{"compound": "HfCu₄Si₂", "space_group": "#136", "method": "r2SCAN", "electronic density of states N(E_F) with SO coupling [per eV per atom]": 0.32, "E_coh (SOC) [eV atom⁻¹]": 4.74}
{"compound": "NbMo₄Ir₅", "space_group": "#123", "method": "r2SCAN", "electronic density of states N(E_F) with SO coupling [per eV per atom]": 0.56}
{"compound": "FeNiPdPt", "space_group": "#119", "method": "r2SCAN", "electronic density of states N(E_F) with SO coupling [per eV per atom]": 0.90}
{"compound": "Sr₂GaIrO₆", "space_group": "#12", "method": "r2SCAN", "electronic density of states N(E_F) with SO coupling [per eV per atom]": 0.18}
{"compound": "Na₃NpGe₂Se₆", "space_group": "#12", "method": "r²SCAN+rVV10", "electronic density of states N(E_F) with SO coupling [per eV per atom]": 0.29}
{"compound": "Ba2Pd4BiSb3", "space_group": "P-4m2", "method": "r²SCAN+rVV10", "electronic density of states N(E_F) with SO coupling [per eV per atom]": 0.47}
{"compound": "WCr₃B₂", "space_group": "#42", "method": "r2SCAN", "electronic density of states N(E_F) with SO coupling [per eV per atom]": 0.73, "E_coh (SOC) [eV atom⁻¹]": 5.26}
{"compound": "AgAu₅Sn", "space_group": "#15", "method": "r2SCAN", "electronic density of states N(E_F) with SO coupling [per eV per atom]": 0.26}
{"compound": "SmAu₂In", "space_group": "#225", "method": "r2SCAN", "electronic density of states N(E_F) with SO coupling [per eV per atom]": 0.38}
{"compound": "Nb6PtAg", "space_group": "Pm-3", "method": "r2SCAN", "electronic density of states N(E_F) with SO coupling [per eV per atom]": 1.15}
{"compound": "ScTaRu₂", "space_group": "#225", "method": "r2SCAN", "electronic density of states N(E_F) with SO coupling [per eV per atom]": 0.10, "E_coh (SOC) [eV atom⁻¹]": 6.62}
{"compound": "CuTeSe₄", "space_group": "#13", "method": "r²SCAN+rVV10", "electronic density of states N(E_F) with SO coupling [per eV per atom]": 0.43}
{"compound": "KHf2Te4", "space_group": "C2/m", "method": "r²SCAN+rVV10", "electronic density of states N(E_F) with SO coupling [per eV per atom]": 0.37}
{"compound": "HfZrTiNi₂Pd₂As₄", "space_group": "#6", "method": "r2SCAN", "electronic density of states N(E_F) with SO coupling [per eV per atom]": 0.15}
{"compound": "Cs₂Au₂Tl", "space_group": "#15", "method": "r2SCAN", "electronic density of states N(E_F) with SO coupling [per eV per atom]": 0.30}
{"compound": "Li₂HfAsP", "space_group": "#156", "method": "r2SCAN", "electronic density of states N(E_F) with SO coupling [per eV per atom]": 0.05}
{"compound": "Ni₂PdPt₂", "space_group": "#12", "method": "r2SCAN", "electronic density of states N(E_F) with SO coupling [per eV per atom]": 0.95}
{"compound": "Li2FeOsO6", "space_group": "R3", "method": "r²SCAN+U", "electronic density of states N(E_F) with SO coupling [per eV per atom]": 0.18}
{"compound": "La₃Co₄Sn₄", "space_group": "#12", "method": "r2SCAN", "electronic density of states N(E_F) with SO coupling [per eV per atom]": 0.51}
{"compound": "Sc3PtIn2", "space_group": "Cmmm", "method": "r2SCAN", "electronic density of states N(E_F) with SO coupling [per eV per atom]": 0.60}
{"compound": "GdNpRu2", "space_group": "P4/mmm", "method": "r2SCAN", "electronic density of states N(E_F) with SO coupling [per eV per atom]": 0.82}
{"compound": "Ti4ZnSbN2", "space_group": "P-6m2", "method": "r2SCAN", "electronic density of states N(E_F) with SO coupling [per eV per atom]": 0.67}
{"compound": "Ca2SbAs2", "space_group": "P4/mbm", "method": "r²SCAN+rVV10", "electronic density of states N(E_F) with SO coupling [per eV per atom]": 0.28}
{"compound": "LuCu₆O₈I", "space_group": "#225", "method": "r2SCAN", "electronic density of states N(E_F) with SO coupling [per eV per atom]": 0.22}
{"compound": "Y₃Mg₃CuAu₂", "space_group": "#189", "method": "r2SCAN", "electronic density of states N(E_F) with SO coupling [per eV per atom]": 0.64}
{"compound": "Sc4Ta2C3S3", "space_group": "C2/c", "method": "r2SCAN", "electronic density of states N(E_F) with SO coupling [per eV per atom]": 0.37, "E_coh (SOC) [eV atom⁻¹]": 6.62}
{"compound": "CaAgAu₂Al₂", "space_group": "#164", "method": "r2SCAN", "electronic density of states N(E_F) with SO coupling [per eV per atom]": 0.34}
{"compound": "Pd6Au5Al", "space_group": "Immm", "method": "r2SCAN", "electronic density of states N(E_F) with SO coupling [per eV per atom]": 0.28}
{"compound": "Y₂NiPt₃In₂", "space_group": "#156", "method": "r2SCAN", "electronic density of states N(E_F) with SO coupling [per eV per atom]": 0.58}
{"compound": "PtIrTe₃", "space_group": "#166", "method": "r²SCAN+rVV10", "electronic density of states N(E_F) with SO coupling [per eV per atom]": 0.47}
{"compound": "CrAgAu₆", "space_group": "#123", "method": "r2SCAN", "electronic density of states N(E_F) with SO coupling [per eV per atom]": 0.29}
{"compound": "PtIn", "space_group": "#194", "method": "r2SCAN", "electronic density of states N(E_F) with SO coupling [per eV per atom]": 0.31}